Calculated properties

HSE06-D3(BJ)//r²SCAN+rVV10 with a ωB97M-V cluster correction gives the etch step (*O)3Si(OCH3) + HCl(g) → (*O)2SiCl(OCH3) + *OH (HCl breaking the Si-O back bond) on (101) α-cristobalite SiO₂ bearing 4.9 OCH₃ groups per nm² (1.63 nm² cell) (remark: r2SCAN+rVV10 missed its lab check on barriers) a ΔE‡ relative to the adsorbed reactants of 1.58 eV, a transition-state energy relative to the separated reactants of 1.26 eV, an E_a,rev of 0.11 eV and an overall energy barrier (largest rise from any state to a later one) of 1.58 eV.
HSE06-D3(BJ)//r²SCAN+rVV10 predicts that the reaction Si-H* + SiH3Me → Si-SiH2Me* + H2 (ligand exchange on a hydrogen-ended surface) on hydrogen-passivated Si(100)-2×1 surface with one H bonded to each dimer Si atom (1.18 nm² cell) (remark: not checked against measurements; a lower path may exist) has a barrier height ΔE‡ referenced to the adsorbed reactant state of 2.39 eV, a transition-state energy relative to the separated reactants of 2.06 eV and an overall activation energy (maximum energy increase from any state to any later state, including desorption) of 2.39 eV.
r²SCAN+rVV10 gives the reaction SbH* → Sb* + H* (decomposition of an adsorbed fragment; the group's H moves to a surface Ge atom that is two bonds from its site) bridging the two atoms of one dimer (Ge and Ge) on otherwise bare Ge(001)-(2×1) (2.56 nm² cell) (remark: this method missed its lab check on barriers) an activation energy barrier (E_a) of 0.75 eV and an E_a,rev of 0.68 eV.
HSE06-D3(BJ)//r²SCAN+rVV10 with a CCSD(T) cluster correction predicts that the etch step (*N)2(*NH)SiH + H2O(g) → (*N)2(*NH)Si(OH) + H2(g) (H2O replacing H) on β-Si₃N₄(0001) with 6.0 Si-H and 6.0 NH per 100 Å² (1.50 nm² cell) (remark: r2SCAN+rVV10 missed its lab check on barriers) has a ΔE‡ relative to the adsorbed reactants of 1.93 eV, a transition-state energy relative to the separated reactants of 1.57 eV, a reverse barrier from the adsorbed products of 2.66 eV and an overall activation energy (maximum energy rise from any state to any later state, desorption included) of 1.93 eV.